Mo3VSe4Te4 (space group Cm) was studied in r2SCAN+rVV10, where its unit-cell edge length a equals 27.63 Å, its lattice parameter b equals 3.434 Å, its cell length c equals 5.959 Å, its calculated density equals 6.983 g/cm³, its mean nearest-neighbor separation equals 2.581 Å and its conventional-cell β equals 101.5 deg.

GeBiSbTe4 (space group R3m) (+0.8% biaxial strain in the (0001) plane) was studied in rVV10, where its unit-cell edge length a equals 4.436 Å, its cell length c equals 40.52 Å, its calculated density equals 6.591 g/cm³, its mean nearest-neighbor separation equals 3.075 Å, its smallest first-neighbour distance of bismuth equals 3.117 Å and its largest Bi–ligand distance in the first coordination shell equals 3.383 Å.

Within DFT-PBE, Ag5CuGaSn (space group Pmm2) is found to have a unit-cell edge length a of 4.678 Å, a lattice parameter b of 5.956 Å, a cell length c of 5.087 Å, a calculated density of 9.270 g/cm³, a mean nearest-neighbor separation of 2.841 Å and a smallest first-neighbour distance of silver of 2.808 Å.

Within DFT (r2SCAN), TaNbAsP (space group Pmm2) ((001) in-plane biaxial strain of -1.5%) is found to have a unit-cell edge length a of 3.334 Å, a lattice parameter b of 3.344 Å, a cell length c of 11.77 Å, a calculated density of 9.617 g/cm³, a mean nearest-neighbor separation of 2.548 Å and a smallest first-neighbour distance of arsenic of 2.578 Å.

TiPtTe4 (space group P2/m) (pressurized to 2 GPa) was studied in PBE+D3(BJ), where its unit-cell edge length a equals 5.728 Å, its lattice parameter b equals 3.881 Å, its cell length c equals 6.626 Å, its calculated density equals 8.494 g/cm³, its mean nearest-neighbor separation equals 2.711 Å and its smallest first-neighbour distance of platinum equals 2.681 Å.

Li2InSi (space group P63/mmc) (pressurized to 2 GPa) was studied in DFT-PBEsol, where its unit-cell edge length a equals 4.425 Å, its cell length c equals 8.782 Å, its calculated density equals 3.497 g/cm³, its mean nearest-neighbor separation equals 2.727 Å and its avg. NN distance at the In site (11 neighbors) equals 2.837 Å.

Within DFT-PBEsol, ordered Sn0.4Ge0.6Te (space group C2/m) ((001) in-plane biaxial strain of +0.5%) is found to have a unit-cell edge length a of 14.32 Å, a lattice parameter b of 4.298 Å, a cell length c of 10.46 Å, a calculated density of 6.482 g/cm³, a mean nearest-neighbor separation of 2.984 Å and a smallest first-neighbour distance of germanium of 2.953 Å.

Within DFT-PBE, Pb3ZrTi2O9 (space group Cmm2) (uniaxial strain ε = +3.6% along [010]) is found to have a unit-cell edge length a of 5.613 Å, a lattice parameter b of 17.32 Å, a cell length c of 4.339 Å, a calculated density of 7.498 g/cm³, a mean nearest-neighbor separation of 2.033 Å and a smallest first-neighbour distance of oxygen of 1.750 Å.